Simulation summary

Formula	Case	Theory	Remark	Solute contribution to the specific grain boundary resistance [fΩ m²]	Specific resistance [fΩ m²]	Mean electron reflectivity [%]	Areal Landauer conductance [×10¹⁵ S/m²]
Ta at the coherent Σ3 (112)[1-10] twin STGB of W (bcc)	on W sites, solute coverage 1.36 atoms/nm²	r2SCAN + Landauer transport	this method missed its lab check on pure metals' clean boundaries; the solute hardly binds there; the solute's site lies off the boundary plane; may not be converged	0.035	1.03	46.3	0.4498
N at the Σ9 (114)[1-10] symmetric tilt boundary in face-centred cubic Ir	interstitial solute, 3.19×10¹⁴ atoms/cm²	PBEsol + Landauer transport	the same calculation in r2SCAN missed its lab check on pure metals' clean boundaries; a lower structure may exist; may not be converged	0.057	0.600	55.3	0.9227